Simulation summary

With HSE, we obtain for Na diffusing interstitially in α-Al2O3 (path: the lowest for long-range travel within one plane, charge +1) (remark: not checked against measurements) a migration barrier of 2.60 eV, a migration volume (positive if pressure raises the barrier) of 5.7 Å³, a slope of the migration barrier with tensile biaxial strain in the (001) plane of -49 meV/%, a slope of the migration barrier with tensile strain under uniaxial stress along [100] (minimum over orientations) of -63 meV/% and a slope of the migration barrier with tensile strain under uniaxial stress along [100] (maximum over orientations) of 12 meV/%.
With optB86b-vdW on r²SCAN geometries, we obtain for Li diffusion by exchange with a vacancy in N1 Ti2 (No. 136) (on Ti's site, paired with a vacancy of Ti) (remark: not checked against measurements; activation energies built on it missed their lab check) a migration barrier (in all three dimensions) of 2.20 eV and a top of the highest hop in which the guest moves (above the lowest guest-vacancy pair) of 0.96 eV.